Calculated properties

HISS predicts that V_O defect in amorphous InGaZnO4 with a low density of 4.75 g/cm³ (number of atoms: 168, sample index: 6, Fermi level: CBM, reference: ½O2) (remark: a learned potential made the glass; not checked against measurements) has a minimum formation energy among the sites for charge +2 of 3.72 eV and a minimum formation energy among the sites for charge 0 of 2.78 eV.

ωB97M-V without VV10//ωB97X-D3(BJ) gives gaseous ZrO2 (name: zirconium dioxide) (remark: not checked against measurements) an average static electronic dipole polarizability of 5.88 Å³.

PBEsol with spin-orbit coupling predicts that the SnS-type SnSe monolayer (under +1% biaxial strain, relaxed from a polar initial structure) (remark: not checked against measurements) has a valence band maximum relative to the vacuum above (at 0.80 of the way from Γ to X) of -4.296 eV and a conduction band minimum relative to the vacuum above (at 0.84 of the way from Γ to X) of -3.599 eV.

rev-vdW-DF2 predicts that Cu_W in W(110) (site depth 2.2 Å) (remark: this method missed its lab check on pure metals) has a reaction energy ΔE for host + Cu(s) → Cu-substituted host + W(s) of 1.43 eV and an energy of segregation from the corresponding site 4.4 Å deep to this site (negative if favorable) of -0.04 eV.

PW6B95-D3(BJ)//ωB97X-D3(BJ) gives the gas-phase ligand-exchange reaction HfI4 + BH3 → HfHI3 + BH2I (remark: not checked against measurements) a ΔH_r(T = 298 K) of 118.8 kJ mol⁻¹.

r2SCAN+rVV10 predicts that wurtzite-phase ZnO(0001), hydroxylated at 5.6 bridging OH per nm², with a subsequently adsorbed load of 5.5 HF per nm² (A = 1.08 nm² per surface cell) (remark: a rebuilt layer, which a real surface needn't reach; the polar slab has an unscreened field) has a mean net atomic charge (Bader) of added H with 1 O neighbors of 0.65 e and a d(H-O), mean for added H bonded to 1 O of 0.989 Å.

PBE0-D3(BJ)//ωB97X-D3(BJ) gives the gas-phase ligand exchange CoCp2 + AlCl3 → CoCpCl + AlCpCl2 (remark: not checked against measurements) a ΔH_r(T = 298 K) of 39.3 kJ mol⁻¹.

DFT (r2SCAN) predicts that a Ga dangling bond (backed by three N) with added OH near the interface of Al2SiO5 on GaN(0001) (Ga-face GaN(0001)/Al2SiO5, interface no. 1, 0.8 Å on the GaN side) (remark: one site in one model; the site was built around H, so may be tight; a lower structure may be missing; the passivant also bonds to other atoms; not checked against measurements) has a passivation reaction energy (negative if exothermic) exchanging atoms with O2 molecules and H2 molecules (Fermi level at mid-gap of GaN) of -2.83 eV and a passivation reaction energy (negative if exothermic) from H2O, releasing 1/2 H2 (Fermi level at mid-gap of GaN) of -0.35 eV.

LC-ωPBE-D3(BJ)/SMD//B3LYP-D4 predicts that H3PO4-induced aluminum–oxygen bond cleavage in [Al(OH)3–OSi(OH)3]⁻ (a molecular model of aluminum silicate) in aqueous medium (explicit solvation by 3 further H2O, 1 mol dm⁻³ etchant, mechanism in which the metal first coordinates the new ligand) (remark: this method missed its lab check; includes the metal's uptake of water; the metal may hold too few waters; forms with a further bridge, which can be much lower, were left out) has a ΔG of the product complex vs. separated reactants (25 °C) of -19.2 kJ mol⁻¹.

r2SCAN-D4/SMD//B3LYP-D4 gives acid-mediated (H3O⁺) hydrolytic rupture of the Ge–O bond in the oxidized-SiGe model compound Ge(OH)3-OSiH3 in water (3 additional explicit water molecules, 1 M etchant, associative mechanism) (remark: this method missed its lab check; probably too high, as the hydronium must stay beside the bond) a free energy of the pre-reaction complex with respect to the isolated reactants at 25 °C of 23.5 kJ mol⁻¹, a Gibbs free energy of the first transition state (Ge-O bond formation) relative to the separated reactants at 25 °C of 44.3 kJ mol⁻¹, a Gibbs free energy of the first intermediate (adduct) relative to the separated reactants at 25 °C of 39.2 kJ mol⁻¹, a free energy of intermediate 2 (an adduct) with respect to the isolated reactants at 25 °C of 50.1 kJ mol⁻¹, a G_rel of the 3rd TS (Ge–O bond scission with H transfer, T = 25 °C, zero at isolated reactants) of 54.1 kJ mol⁻¹ and a ΔG of the product complex vs. separated reactants (25 °C) of 39.5 kJ mol⁻¹.

ωB97M-V//r2SCAN+rVV10 predicts that CF on hydroxylated monoclinic ZrO2(-111) with 4.5 bridging OH per nm² (non-dissociative adsorption, θ = 0.75 nm⁻²) (remark: not checked against measurements; at best metastable, as a reacted form is lower in r2SCAN+rVV10; a bond of the surface opens) has an E_slab+ads − E_slab − E_ads,free of -1.47 eV.

r2SCAN+rVV10 predicts that the reaction O-H* + Ru(dmbd)(CO)3 → O-Ru(CO)3(dmbd·H)* (Ru(dmbd)(CO)3 = tricarbonyl(2,3-dimethylbutadiene)ruthenium) at a full inhibitor layer of acetic acid (bound by AcOH + OH* → C2H3O2* + H2O; 0.7 per nm²) on methylated a-SiO2 representing SiOCH, with surface densities of 2.8 nm⁻² for Si-CH3 and 1.4 nm⁻² for OH (slab cell with a surface area of 1.45 nm²) (remark: an unconfirmed saddle; one patch of a glass that a learned potential made; the slab may have a lower form) has a net Bader charge of the reacting O atom at the TS of -1.56 e, a net Bader charge of the reacting H atom at the TS of 0.20 e, a net Bader charge of the reacting Ru atom at the TS of 0.94 e and a net Bader charge of the reacting C atom at the TS of -0.20 e.

HSE06 on r2SCAN geometries gives the Ia-3 phase of In2O3 with zirconium incorporated at 3.12% of its indium sites (9.5×10²⁰ dopants per cm³) (periodic neutral impurity centers of point group 2, first coordination shell of 6 O, pristine r2SCAN lattice vectors, non-SOC calculation) (remark: not checked against measurements; another form is close in energy, and other methods may prefer it) a Fermi level relative to the conduction band minimum of the undoped host at the same electron concentration with a jellium background of 1.230 eV.

TASK gives V_O + N near the interface of a-Al2O3 on bixbyite In2O3(001) (5.2 Å deep in a-Al2O3, measured from interface 1) (remark: one site in one model; the passivant doesn't stay bonded at the defect; includes a wider rearrangement of the stack; the same calculation in HSE06 missed its lab check) a +4/+3 transition level above the VBM of bixbyite In2O3 of 0.57 eV.

PBEsol + Boltzmann transport gives SrPd5 (space group P6/mmm) (remark: the same calculation in r2SCAN missed its lab check) a ρ_a(295 K), phonon-limited of 19.9 μΩ cm, an electron-phonon resistivity at 295 K along [001] of 14.9 μΩ cm and an orientationally averaged phonon-limited resistivity at 295 K of 17.9 μΩ cm.

RPBE predicts that diffusion of the Ni self-interstitial along the (011) twin boundary in MnP-type NiSi (remark: not checked against measurements) has a segregation energy relative to the same defect in bulk NiSi (negative = favourable) of -0.19 eV.

r2SCAN+rVV10//rev-vdW-DF2 predicts that the reaction Ru(PhEt)(chd)* → Ru(cyclo[CH2CHCHCHCHCH])(PhEt)* + H* on Ru(0001) (PhEt: ethylbenzene, chd: 1,3-cyclohexadiene) (remark: the same calculation in rev-vdW-DF2 missed its lab check) has an activation energy from the adsorbed reactant of 1.34 eV and a saddle-point energy with respect to the gaseous reactant of -1.05 eV.

PBE0-D3(BJ)/SMD//B3LYP-D4 gives the Si–O bond-breaking reaction of the SiO2 model cluster Si(OH)2F-OSi(OH)3 with HO2⁻ (O–O bond retained) in water (3 additional explicit water molecules, 1 M etchant, associative mechanism) (remark: this method missed its lab check) a free energy of the pre-reaction complex with respect to the isolated reactants at 25 °C of -38.0 kJ mol⁻¹, a Gibbs free energy of the first transition state (Si-O bond formation) relative to the separated reactants at 25 °C of -3.8 kJ mol⁻¹, a Gibbs free energy change for forming the intermediate adduct from the separated reactants at 25 °C of -27.0 kJ mol⁻¹, a ΔG‡(TS2) with respect to the separated reactants for Si–O bond scission at 25 °C of 20.8 kJ mol⁻¹ and a ΔG of the product complex vs. separated reactants (25 °C) of -18.3 kJ mol⁻¹.

ωB97M-V//ωB97X-D3(BJ) gives the gas-phase dissociative ionization e⁻ + AlMe2(OSiH3) → AlMe2 + SiH3O⁺ (rearranged) + 2 e⁻ (remark: not checked against measurements) a thermochemical threshold at 0 K of 12.08 eV.

LAK on r2SCAN geometries predicts that a Zn atom (bonded to 5 O; 3.67 Å from the defect) at interstitial H (charge +1; as a hydroxyl; nearest metals In at 2.6 Å, Zn at 2.6 Å, In at 2.7 Å, In at 2.9 Å and In at 3.0 Å) in amorphous In-Zn-O with In:Zn = 1:1 (remark: such values missed their lab check; a learned potential made the glass; includes a lasting rearrangement of the glass) has a ⁶⁷Zn NQCC (C_Q) of -26.3 MHz.

harmonic transition-state theory on rev-vdW-DF2 gives the reaction Ir(CH2CHCH2)2* + H* → Ir(CH2CHCH2)* + CH3CHCH2* on the Al/Ir-terminated IrAl(110) surface (remark: this method missed its lab check on barriers; the path may not begin at the reactant's pose) a log10 of the site-normalized backward rate constant in s⁻¹ at unit coverages, 300 °C of 5.3.

DFT (PBEsol) gives wz-Al0.75Sc0.25N with a cation-site Lu concentration of 12.5% (0 GPa, Al30Sc12Lu6N48 quasirandom supercell, single configuration) an ε_11^S (static, ⊥ c) of 10.14 and a static dielectric tensor component ε_33 at fixed strain of 14.81.

r2SCAN+rVV10 predicts that one Rh atom on free-standing graphene with a four-atom hole (one C and its three neighbours) whose 6 rim atoms each carry one H (at the transition state for passing through) has a d_⊥ from the sheet mid-plane of 0.31 Å, a QTAIM charge of Rh of 0.24 e, a Rh magnetic moment (Hirshfeld) of 0.08 μ_B, a total spin moment M_tot of 1 μ_B, a shortest Rh-H distance of 1.86 Å and a shortest Rh-C distance of 1.99 Å.

DFT (PBEsol) predicts that a 3-atom Rh cluster on TiN(111), with a full layer of O in the places of the next N, and H on one O in three (lowest form found, unreacted with the surface) (remark: the same calculation in r2SCAN+rVV10 missed its lab check; rests on an intact structure that is metastable against reacting with the surface; an idealized termination) has an energy per atom to break the cluster up completely into isolated adatoms on the surface of 0.82 eV, an energy cost of splitting off one atom as an isolated adatom of 1.68 eV, a formation energy per atom with respect to bulk metal of 3.35 eV and a mean adsorption energy per atom relative to free atoms (positive = exothermic) of 3.33 eV.

optB88-vdW on rev-vdW-DF2 geometries gives an ordered monolayer of the phosphonic acid C11H25O3P (R-PO(OH)2 → RPO3H* + ½ H2, R = undecyl) on clean Cu(100) (surface density 4.51 molecules per nm², 2 in each cell) (remark: not checked against measurements) an average reaction energy per adsorbate (uncoated surface and gas as reference, negative = favourable) of -3.11 eV.

DFT (r2SCAN) predicts that an additional N atom in a-Ti42Si8N50 (results from individual cells averaged) (remark: not checked against measurements; the glass itself settled at a site, which makes this unsure; a most stable site has a host atom moved to another place, and a lower one may have been missed; exchange with the host's own atoms wasn't searched, and may be easier; a learned potential made the glass) has a zero-point correction to the activation energy of diffusion of -0.03 eV.

DFT (PBEsol) gives the 8-formula-unit perovskite BaTiO3 cell containing 1 Al and 1 Ta in place of Ti atoms (lowest-energy config. found, zero-stress cell, s.g. Cm, pc axes a ≤ b ≤ c, monodomain, const. strain, 0 K) (remark: the same calculation in r2SCAN+rVV10 missed its lab check; the cell is polar, so this may be a frozen ferroelectric's response) a mean static dielectric constant ε_0 of 64.8, an ε_a(0) of 73.5, an ε_b(0) of 73.5 and a static ε_r along c of 47.4.

DFT (r2SCAN) predicts that the Si_Ga-V_As associate in GaAs (spin state with total moment 1 μB for defect charge +1 and 0 μB for defect charge 0) (remark: one charge is never the lowest (negative U); such barriers missed their lab check, and real ones can be far lower) has a Marcus barrier height for electron trapping at the defect with charge +1 of 0.35 eV, a classical activation energy for hole capture at charge 0, from the CC diagram of 0.01 eV and a Marcus barrier for valence-band hole capture by the 0 charge state of 0.01 eV.

transition-state theory on ωB97M-V//r2SCAN+rVV10 predicts that the reaction Si-H* + aniline → Si-NHPh* + H2 on Si(100)(2×1) saturated with one OH/H pair per dimer (all OH on one side of the row) (1.18 nm² slab cell, gas phase at 10 Pa) (remark: r2SCAN+rVV10 missed its lab check on sticking probabilities; with estimated vibrations) has a log10[k(250 °C)/s⁻¹] for the adsorbed precursor state reacting of -4.3.

vdW-DF2 gives N2 adsorbed on bare CoSi2(111), ending in a Si-Co-Si trilayer (coverage 0.91 per nm², intact) a shortest bond from adsorbate N to surface Co of 1.88 Å.

B2GP-PLYP-D3(BJ)//ωB97X-D3(BJ) gives the vapor-phase elimination of atomic Cl from TaCl4I to give TaCl3I (remark: not checked against measurements) a bond dissociation energy (BDE) at 0 K of 3.70 eV.

RPBE ΔSCF on r2SCAN+rVV10 geometries predicts that an S atom (in CH3S; bonded to C, and to 3 Mo of the surface) of reacted MeSH (split into CH3S (on Mo) and H (on Mo)) on Mo(110), with half a layer of O in threefold hollows (2×1) (coverage 0.89 per nm²) (remark: not checked against measurements; other products may be lower) has a core-level S 2p3/2 binding-energy shift (relative to S bonded to H and C in gaseous MeSH, after adding the adsorbate-free surface's work function) of -2.18 eV.